| crystal | space group | theory | shear modulus [GPa] | Young's modulus E [GPa] |
|---|---|---|---|---|
| Ba2CuO2Cl | R-3m | r²SCAN | 16 | 42 |
| Mo₃RbTe₃ | P6₃/m, hexagonal | r²SCAN | 17 | 43 |